DFT (r2SCAN) gives Sr3Cu2H9 [P-3m1] a min ω_opt(Γ) of -256 1/cm and a highest Γ-point phonon frequency without LO–TO splitting of 1344 1/cm.
DFT (r2SCAN) predicts that palladium lead telluride (Pd6PbTe2) [I4mm, #107] has a K0 of 102 GPa.
optB86b-vdW predicts that Cs5SbI2 [P4/mmm, #123] has a ΔHf of -0.97 eV atom⁻¹.
DFT-PBE gives U4ZrSiSb3 [P-6c2, #188] a ΔHf of -0.32 eV atom⁻¹.